With rev-vdW-DF2, we obtain for an ordered monolayer of the phosphonic acid C11H25O4P (R-PO(OH)2 → RPO3H* + H*, R = 11-hydroxyundecyl, H* on a surface anion) on uncoated wurtzite-phase ZnO (10$\bar{1}$0) (2-molecule cell, 3.98 molecules/nm²) (remark: this kind of calculation missed its lab check; such tilts were far too large; a proton has passed between the heads, so the equation gives their average form) a mean tilt of the tails from the surface normal of 43.5 degrees.